{"formula": "cubic C", "sg": "Fd-3m, No. 227", "case": "tensile loading in the [210] direction, uniaxial stress state", "xc": "DFT (r2SCAN)", "length of the most stretched C–C bond at 0% tensile strain [Å]": 1.541, "length of the most stretched C–C bond at 1% tensile strain [Å]": 1.549, "length of the most stretched C–C bond at 2.5% tensile strain [Å]": 1.562, "length of the most stretched C–C bond at 5% tensile strain [Å]": 1.585, "length of the most stretched C–C bond at 7.5% tensile strain [Å]": 1.609, "length of the most stretched C–C bond at 10% tensile strain [Å]": 1.635}